{"compound": "Ca2NiPdO6", "space_group": "#148", "system": "R-3 ordering, 0% unlike pairs", "method": "CAM-B3LYP", "remark": "doubtful: it includes the strain energy of another functional's geometry", "configurational energy (R3 ordering taken as zero) [meV/atom]": 6.313}
{"compound": "Li2SiWO6", "space_group": "#148", "system": "R-3 ordering, 100% unlike pairs", "method": "LDA", "remark": "doubtful: it includes the strain energy of another functional's geometry", "configurational energy (R3 ordering taken as zero) [meV/atom]": 4.710}
{"compound": "Ge2AlTaO6", "space_group": "R-3", "system": "R-3 order with 0% unlike pairs", "method": "r²SCAN+rVV10", "remark": "doubtful: it includes the strain energy of another functional's geometry", "configurational energy (R3 ordering taken as zero) [meV/atom]": 167.8}
{"compound": "As3SeS2Cl3", "space_group": "P1", "system": "P1 order with 33% unlike pairs", "method": "HISS", "remark": "doubtful: it includes the strain energy of another functional's geometry", "configurational energy (R3 ordering taken as zero) [meV/atom]": 31.98}
{"compound": "HfTiSnS6", "space_group": "#148", "system": "R-3 ordering, 0% unlike pairs", "method": "MACE-MPA-0+D3(BJ) (machine-learned potential)", "remark": "doubtful: it relaxed to a cell whose proportions differ from the given one's by over 8%", "configurational energy (R3 ordering taken as zero) [meV/atom]": 13.46}
{"compound": "Mo3IrPtAl3", "space_group": "#143", "system": "P3 ordering, 58% unlike pairs", "method": "mBEEF", "remark": "doubtful: it includes the strain energy of another functional's geometry", "configurational energy (R3 ordering taken as zero) [meV/atom]": -4.398}
{"compound": "Rh4BiP3S4", "space_group": "#146", "system": "P1 ordering, 50% unlike pairs", "method": "r2SCAN", "configurational energy (R3 ordering taken as zero) [meV/atom]": 0.004}
{"compound": "TiZrSnS6", "space_group": "R-3", "system": "R-3 order with 0% unlike pairs", "method": "HSE06", "remark": "doubtful: it includes the strain energy of another functional's geometry", "configurational energy (R3 ordering taken as zero) [meV/atom]": -16.70}
{"compound": "SiGeSb2Se6", "space_group": "R-3", "system": "R-3 order with 0% unlike pairs", "method": "BEEF-vdW", "configurational energy (R3 ordering taken as zero) [meV/atom]": 1.420}